First-principles data

Q: What does DFT (LDA) give for V3Fe3Co2 in P-4m2 (+0.5% biaxial strain in the (001) plane)?
A: The net spin moment is 0.95 μB per atom.

As measured, unstrained SrRuO3 (GdFeO3-type orthorhombic perovskite, Pnma) has a saturation moment per atom of 0.32 μB (approximate).
Q: What does DFT-PBE give for SrRuO3 in I4/mcm (-1.6% biaxial strain in the (100) plane)?
A: The net spin moment is 0.35 μB per atom.

Q: What does PBE+U give for Ag8MnO6 in No. 148?
A: The net spin moment is 0.15 μB per atom.

Task: estimate the DFT-PBEsol result for Li2IrFeO4 in No. 166 (at 3 GPa).
Answer: net spin moment 0.58 μB per atom

Task: estimate the DFT-r2SCAN result for CaCdFe5Zn5 in P3m1.
Answer: net spin moment 1.01 μB per atom

Task: estimate the DFT (LDA) result for VO2 in No. 136 (on the lattice of NbO2).
Answer: net spin moment 0.33 μB per atom

Q: What does DFT-r2SCAN give for BaCoPO5 in No. 5?
A: The net spin moment is 0.17 μB per atom.

Measurements on CoPd (Fm-3m) find a saturation moment per atom of 1.16 μB (extrapolated to 0 K and infinite field, magnetic induction).
Q: What does DFT-PBEsol give for CoPd in No. 187?
A: The net spin moment is 1.11 μB per atom.

Q: What does SCAN give for TiAlO3 in No. 148?
A: The net spin moment is 0.20 μB per atom.

Task: estimate the DFT-PBE result for NiCu in No. 59 (+1.5% biaxial strain in the (001) plane).
Answer: net spin moment 0.14 μB per atom

Task: estimate the DFT (LDA) result for PbBiFeTiO6 in Imm2 (-1% biaxial strain in the (100) plane).
Answer: net spin moment 0.50 μB per atom

Task: estimate the DFT-r2SCAN result for ScAg2NiF7 in Imma.
Answer: net spin moment 0.00 μB per atom

Q: What does RPBE give for B2 MnZn in No. 221 (+0.8% biaxial strain in the (001) plane)?
A: The net spin moment is 0.00 μB per atom.

Task: estimate the DFT-PBE result for Y3VAu5 in No. 148.
Answer: net spin moment 0.29 μB per atom

Q: What does DFT-PBE give for orthorhombic perovskite LaCrO3 (spins ferromagnetic)?
A: The net spin moment is 0.60 μB per atom.

Task: estimate the LAK result for Re2SSeTe2 in P3m1 (on the lattice of W2SSeTe2).
Answer: net spin moment 0.33 μB per atom

Task: estimate the DFT (LDA) result for Ca2SbVO6 in No. 87.
Answer: net spin moment 0.20 μB per atom

Q: What does DFT-PBEsol give for NaCrP2S7 in No. 5?
A: The net spin moment is 0.27 μB per atom.

Task: estimate the DFT-PBEsol result for LiFe6Ga4 in No. 166 (-3% biaxial strain in the (0001) plane).
Answer: net spin moment 1.00 μB per atom

Experimentally, Ni (Fm-3m) has a saturation moment per atom of 0.6 μB (bulk value).
Q: What does revPBE give for hcp Ni in P63/mmc?
A: The net spin moment is 0.67 μB per atom.

Task: estimate the DFT-PBEsol result for Cr2MnAs3 in P-3m1 (remark: doubtful: the run may have ended in a false, metastable or unconverged electronic or spin state).
Answer: net spin moment 0.60 μB per atom

Q: What does DFT-PBEsol give for Rb2Cu2Cl3Br3 in No. 8 (on the lattice of Cs2Cu2Cl3Br3) (remark: doubtful)?
A: The net spin moment is 0.00 μB per atom.

Q: What does optB88-vdW give for Fe6PtNi in P4/mmm (+1% biaxial strain in the (001) plane)?
A: The net spin moment is 2.12 μB per atom.

Measurements on Fe (Im-3m) find a saturation moment per atom of 2.22 μB (from saturation magnetisation).
Task: estimate the DFT-PBEsol result for bcc Fe in Im-3m.
Answer: net spin moment 2.12 μB per atom

Q: What does PBE+U give for Ba2FeWO6 in No. 139?
A: The net spin moment is 0.00 μB per atom.

Task: estimate the LDA+U result for tetragonal perovskite PbVO3.
Answer: net spin moment 0.00 μB per atom

Task: estimate the DFT (LDA) result for Fe3MnPtNi in No. 156.
Answer: net spin moment 1.56 μB per atom

Task: estimate the DFT-PBEsol result for CoMo in Pm-3m (remark: not the ground state).
Answer: net spin moment 0.94 μB per atom

Q: What does WC give for TiWCo4 in F-43m?
A: The net spin moment is 0.00 μB per atom.

Q: What does DFT-PBE give for Na7MnAs4 in No. 111 (at 1 GPa)?
A: The net spin moment is 0.17 μB per atom.

Q: What does DFT-PBEsol give for Hf2TiVO8 in No. 8 (+1.2% biaxial strain in the (001) plane)?
A: The net spin moment is 0.08 μB per atom.

Q: What does DFT-r2SCAN give for NiMn2NbO8 in No. 15?
A: The net spin moment is 0.58 μB per atom.